Simulation summary

hexagonal WC (P-6m2)
functional: optB88-vdW//rev-vdW-DF2
remark: not checked against measurements
harmonic formation enthalpy at 298 K: -0.212 eV per atom